Calculated properties

crystal & case & theory & remark & result \\
\hline
F in place of O at the interface of Au(001) on β-Ga2O3(100) & 2.83×10¹⁴ per cm² & hybrid DFT (HSE06) & a lone dopant may differ; an idealized interface; the same calculation in r2SCAN failed its lab check on Si and Ge & electron SBH 0.36 eV; SBH for holes 3.82 eV \\
Sc$_3$Si$_5$/Si (111) stack, with interfacial Se & - & r2SCAN with HSE06 band edges & this method failed its lab check & n-type Schottky barrier height 0.22 eV; p-type Schottky barrier height 0.90 eV \\
a-Ba$_{0.6}$Ti$_{0.4}$O$_{1.2}$N$_{0.13}$/GaN & - & r2SCAN with hybrid band edges & a learned potential made the glass; this method failed a lab check: barrier for electrons & conduction-edge offset (Ba$_{0.6}$Ti$_{0.4}$O$_{1.2}$N$_{0.13}$ minus GaN) 1.837 eV \\
NiSi/CdS (0001) stack & - & r2SCAN with HSE06 band edges & this method failed a lab check: a barrier's change between two contacts on one III–V crystal; this method failed a lab check: a barrier's change between two nitrides or other such compounds on Si or Ge & n-type Schottky barrier height 0.38 eV; p-type Schottky barrier height 1.78 eV \\